First-principles data

[optB88-vdW] C40 molybdenum disilicide, neutral point defect V_{Si}, in the molybdenum-rich limit, using a cell of 27 atoms (remark: doubtful: it includes the strain energy of another functional's geometry): E_form = 0.67 eV
[PET-OMat-S (machine-learned potential)] Ir1 Ni2 Pt1 Si4 (#6), neutral point defect V_{Ni} (site 1 of 2), 32-atom cell, μi = μi(pure element): E_form = 2.03 eV